Crystal, Space group, Case, Theory, E_strained − E_unstrained [meV atom⁻¹], Mean in-plane normal stress in the tension-positive convention [GPa]
As2S2Se, R-3m, +1.5% biaxial strain in the (0001) plane, rev-vdW-DF2, 3.650, 1.823